First-principles data

- Li3Ti4Ir4CuSi4 (P-43m), temperature: 900, bands: hse06, carriers: holes, doping: 19: AMSET without the carriers' screening of phonons (r²SCAN's bands fitted to HSE06's, with spin-orbit coupling) mobility of holes at 900 K by AMSET 9 cm²/(V s), mobility of holes at 900 K by AMSET along the second-best axis 9 cm²/(V s), share of polar phonons in the pure crystal's scattering of holes at 900 K 99 %, rate at which polar phonons scatter holes in the pure crystal at 900 K 158.4 per ps, mobility with 10¹⁹ holes per cm³ at 900 K by AMSET 9 cm²/(V s), conductivity with 10¹⁹ holes per cm³ at 900 K by AMSET 14 S/cm
- CuAuGa2Te4 (Pc, monoclinic), temperature: 900, bands: hse06, carriers: holes, doping: 19: AMSET without the carriers' screening of phonons (r²SCAN's bands fitted to HSE06's, with spin-orbit coupling) mobility of holes at 900 K by AMSET 44 cm²/(V s), mobility of holes at 900 K by AMSET along the second-best axis 43 cm²/(V s), share of polar phonons in the pure crystal's scattering of holes at 900 K 91 %, rate at which polar phonons scatter holes in the pure crystal at 900 K 61.9 per ps, mobility with 10¹⁹ holes per cm³ at 900 K by AMSET 38 cm²/(V s), conductivity with 10¹⁹ holes per cm³ at 900 K by AMSET 61 S/cm
- Sn3O4 (P42/mbc, tetragonal), temperature: 900, bands: hse06, carriers: holes, doping: 19: AMSET without the carriers' screening of phonons (r²SCAN's bands fitted to HSE06's, with spin-orbit coupling) mobility of holes at 900 K by AMSET 1 cm²/(V s), mobility of holes at 900 K by AMSET along the second-best axis 1 cm²/(V s), share of polar phonons in the pure crystal's scattering of holes at 900 K 91 %, rate at which polar phonons scatter holes in the pure crystal at 900 K 612.1 per ps, mobility with 10¹⁹ holes per cm³ at 900 K by AMSET 1 cm²/(V s), conductivity with 10¹⁹ holes per cm³ at 900 K by AMSET 2 S/cm
- Bi3SbS6 (R-3m), temperature: 900, bands: hse06, carriers: holes, doping: 19: AMSET without the carriers' screening of phonons (r²SCAN's bands fitted to HSE06's, with spin-orbit coupling) mobility of holes at 900 K by AMSET 1 cm²/(V s), mobility of holes at 900 K by AMSET along the second-best axis 1 cm²/(V s), share of polar phonons in the pure crystal's scattering of holes at 900 K 97 %, rate at which polar phonons scatter holes in the pure crystal at 900 K 560.6 per ps, mobility with 10¹⁹ holes per cm³ at 900 K by AMSET 1 cm²/(V s), conductivity with 10¹⁹ holes per cm³ at 900 K by AMSET 10 S/cm